Calculated properties

Hf4RhPd (Cmmm) by DFT-r2SCAN → CIE 1976 lightness 80, colour parameter a* 1, b* (CIELAB color) 4, chroma in the CIE L*a*b* colour space 5
CoFeCrO4 (P41) by r2SCAN+U → E_VBM − E_VBM(opposite spin) 0.12 eV, energy separation between the spin-up and spin-down conduction band minima 0.77 eV